First-principles data

| Crystal | Space group | System | Method | Result |
|---|---|---|---|---|
| C₁₄H₁₀N₄O₄ | P1̄ | at 0.5 GPa | HSE06+D3 | computed band gap 4.24 eV |
| Ca₄SbBr₅ | C2/m | - | PET-OMat-S (machine-learned potential) | volume per atom 34.7 Å³ per atom |